compound & space group & case & theory & remark & WF [eV] \\
\hline
PtTi & - & slab cut parallel to the (110) plane, thickness ~8 Å, Pd replacing the outermost Pt atoms & HISS & - & 4.1 \\
Cu7Al3 & C2/m & (100) surface, 12.8 Å film & r2SCAN+D4 & - & 4.3 \\
tetragonal ordered In0.5Al0.5Se (100) & I4/mcm & 12.2 Å thick film & DFT-LDA & - & 5.3 \\
orthorhombic MgB4 (001) & Pnma & 3.7 Å thick film & HSE & doubtful & 3.8 \\
orthorhombic Ta2CN (110) & Cmc2_1 & 12.4 Å thick film & HISS & - & 2.8 \\
Mg2HfGa5 & I4/mmm & (100) surface, 4.0 Å film & HISS & - & 4.0 \\
monoclinic Nb2PdS4Se2 & C2/m & two-dimensional (2D) nanosheet, 2 layers thick & DFT-LDA & - & 5.6 \\
RhSb & - & (001) film, about 10 Å thick & GGA-PBEsol & - & 4.7 \\
tetragonal WTa2C3 (001) & I4/mmm & 6.6 Å thick film & r²SCAN & - & 3.6 \\
hexagonal Al5PdY3 (10-10) & P-62m & 18.1 Å thick film & r2SCAN+SOC & - & 3.4 \\
BaPdNiGa & R3m & (11-20) surface, 6.4 Å film & DFT-LDA & - & 2.8 \\
tetragonal InCuAu (001) & I4/mmm & 6.8 Å thick film & GGA-PBEsol & - & 4.3 \\
orthorhombic Pt3RhNb (001) & Cmcm & 7.7 Å thick film & HSE & - & 4.9 \\
IrTa & - & slab cut parallel to the (101) plane, ~11 Å thick ({210} of the parent cubic lattice), outermost Ir replaced by Co & GGA-PBEsol & - & 4.6 \\
rhombohedral Ga4PdIr2Ba (11-20) & R-3m & 4.3 Å thick film & r²SCAN & - & 3.4 \\
tetragonal RhIr2 (101) & P4/mmm & 10.5 Å thick film & GGA-PBEsol & - & 5.0 \\
NbRh2Zn & I4/mmm & (100) surface, 6.1 Å film & optB88-vdW & - & 4.8 \\
Y3CuZn2 & P4/mmm & (101) surface, 13.2 Å film & HSE & - & 3.5 \\
trigonal Pd2LaBaP2 (11-20) & P-3m1 & 6.3 Å thick film & r2SCAN+SOC & - & 3.4 \\
rhombohedral CrCsSe2 (11-20) & R-3m & 5.8 Å thick film & r²SCAN & - & 3.3 \\
tetragonal Cu2PdSc2 (101) & I4/mmm & 9.6 Å thick film & HSE & - & 3.4 \\
tetragonal Ir5MoV4 (101) & P4/mmm & 5.4 Å thick film & GGA-PBEsol & - & 4.6 \\
ZrTiB4 & P6/mmm & (11-20) surface, 4.6 Å film & HSE & - & 4.2 \\
rhombohedral Mo2W3Ta2 (10-11) & R-3m & 11.4 Å thick film & MS1 & - & 3.8 \\
tetragonal RhIrLa2B2N2 (001) & P-4m2 & 22.5 Å thick film & optB88-vdW & - & 2.4 \\
TaMn & Pm-3m & (110) surface, 6.4 Å film & DFT-LDA & - & 5.0 \\
orthorhombic NiTaB (001) & Cmcm & 4.6 Å thick film & GGA-PBEsol & - & 4.6 \\
rhombohedral Ni7Ta6 (10-11) & R-3m & 4.1 Å thick film & GGA-PBEsol & - & 4.3 \\
tetragonal Ni2CoFe2Mn (110) & P4mm & 6.9 Å thick film & GGA-PBEsol & - & 4.7 \\
IrGaGe2 & Cmcm & (110) surface, 7.1 Å film & BLYP & - & 3.9 \\
AgAuTa & - & slab cut parallel to the (110) plane, thickness ~8 Å, Mg replacing the outermost Ag atoms & r²SCAN & - & 4.3 \\
tetragonal Ir2Zr (001) & I4_1/amd & 6.2 Å thick film & MGGAC & - & 4.7 \\